Simulation summary

At the r2SCAN level, Hf3ZrO8 (I-42m) shows a calculated band gap of 5.04 eV. According to HSE06, Ba24YSc23O60 (Pm) has a calculated band gap of 4.17 eV. At the DD-RSH-CAM with spin-orbit coupling level, ZnBeSe2 (I-42d, #122) shows a calculated band gap of 3.90 eV. According to HSE06, ZnInAsTe (Pmn21) has a calculated band gap of 1.16 eV.